According to r2SCAN meta-GGA, rhombohedral K₄CdBi₂ (R-3m, No. 166) (remark: doubtful: it includes the strain energy of another functional's geometry) has a ΔE_f of -0.49 eV atom⁻¹. According to PET-OMat-S (machine-learned potential), orthorhombic Eu₂Cu₂In (Immm, No. 71) has a wavenumber of the lowest-lying optical phonon at the Brillouin zone centre (negative if imaginary) of 77.47 cm-1.